- AlP:Ge (F-43m, N_Ge = 7.6×10²⁰ cm⁻³, 3.12% of Al sites), non-SOC calculation, ordered array of neutral impurities, host at its undoped r2SCAN lattice constants: TASK on r2SCAN geometries (remark: not checked against measurements; dopant states pin the Fermi level, so the carrier count is an estimate) CBM weight on Ge 3.7 %, conduction-band-edge spin splitting ΔE_c (minority − majority) 0.036 eV